DFT results

The (100) face of PtZn5Zr (space group P4/mmm) (half a layer of Zn termination above ZrPtZn2) was studied in r2SCAN meta-GGA, where its outward shift δz of outer Zn atoms with respect to mid-slab equals -0.31 Å.

Within r2SCAN+U, the (0001) face of Ba2La2NiO12Te2 (space group R-3) (Ba termination above 3 O) is found to have an outward shift δz of outer Ba atoms with respect to mid-slab of -0.21 Å.

Within r2SCAN+rVV10, the (100) surface of C3H6MnN4O4 (space group Pca21) (ending in half a plane of H over O) is found to have an outward shift δz of outer H atoms with respect to mid-slab of -0.18 Å.

The (31-1) face of Ca2Mn3O8 (space group C2/m) (2 O termination above Mn) was studied in r2SCAN+U, where its outward shift δz of outer O atoms with respect to mid-slab equals -0.05 Å.

The (001) face of BaPb (space group Cmcm) (half a layer of BaPb termination above BaPb) was studied in r2SCAN meta-GGA, where its outward shift δz of outer Ba atoms with respect to mid-slab equals -0.13 Å and its outward shift δz of outer Pb atoms with respect to mid-slab equals -0.23 Å.

Within r2SCAN meta-GGA, the (100) face of Al22Mo5 (space group Fdd2) (MoAl2 (out of MoAl5) termination above Al (out of MoAl2), Al (out of MoAl5), half a layer of Al, Al, Mo (out of MoAl), Al, Al (out of MoAl), half a layer of Al, MoAl4 (out of MoAl5), MoAl (out of MoAl2), 3 Al (out of MoAl5) and 2 Al) is found to have an outward shift δz of outer Al atoms with respect to mid-slab of -0.08 Å and an outward shift δz of outer Mo atoms with respect to mid-slab of -0.19 Å.

The (111) face of parkerite (Bi2Ni3S2) (half a layer of Ni termination above S) was studied in r2SCAN meta-GGA, where its outward shift δz of outer Ni atoms with respect to mid-slab equals -0.51 Å.

The (011) surface of CuInTeS (space group I212121) (ending in half a plane of S over Cu) was studied in r2SCAN+rVV10, where its outward shift δz of outer S atoms with respect to mid-slab equals -0.02 Å.

The (011) surface of Ag(AsF6)F (space group Pnma) (ending in F over F) was studied in r2SCAN meta-GGA, where its outward shift δz of outer F atoms with respect to mid-slab equals -0.01 Å.

The (11-20) face of HfRu4Zr3 (space group R-3m) (HfRu4Zr3 termination above HfRu4Zr3) was studied in r2SCAN meta-GGA, where its outward shift δz of outer Hf atoms with respect to mid-slab equals -0.01 Å, its outward shift δz of outer Zr atoms with respect to mid-slab equals 0.04 Å and its outward shift δz of outer Ru atoms with respect to mid-slab equals -0.19 Å.

The (010) face of Ca2CuGe2 (space group C2/m) (Ca2CuGe2 termination above Ca2CuGe2) was studied in r2SCAN meta-GGA, where its outward shift δz of outer Cu atoms with respect to mid-slab equals -0.25 Å, its outward shift δz of outer Ge atoms with respect to mid-slab equals -0.01 Å and its outward shift δz of outer Ca atoms with respect to mid-slab equals 0.00 Å.

The (001) face of strontium zinc oxide (space group Pnma) (O termination above SrZn) was studied in r2SCAN meta-GGA, where its outward shift δz of outer O atoms with respect to mid-slab equals -0.20 Å.